{"compound": "AgPd5Si", "space_group": "P4/mmm, no. 123", "system": "Pt atom occupying a Pd lattice site (Pt_{Pd}) (12-fold site), 1 out of 20", "method": "HSE", "ΔE_sub [eV]": 0.29}